DFT results

Sn diffusion along the (10-11)[1-210] symmetric tilt grain boundary in hcp Ru / r²SCAN (remark: this method missed its lab check) / activation energy including any defect formation (along [1-210]): 3.46 eV / activation energy including any defect formation (along [10-1-2]): 4.15 eV / activation energy in the easiest direction minus the bulk's: -1.32 eV / activation energy in the easiest direction minus the bulk's, plus the segregation energy: -1.55 eV
diffusive transport of titanium in the bulk of copper / GGA-PBEsol (remark: the same calculation in r2SCAN missed its lab check) / activation energy including any defect formation: 1.98 eV
Cl diffusion along the Σ3 (111)[1-10] symmetric tilt grain boundary in fcc Ir / GGA-PBEsol (remark: the same calculation in r2SCAN missed its lab check) / activation energy including any defect formation (along [1-10]): 3.09 eV / activation energy including any defect formation (along [11-2]): 3.09 eV / activation energy in the easiest direction minus the bulk's: -0.38 eV / activation energy in the easiest direction minus the bulk's, plus the segregation energy: -0.77 eV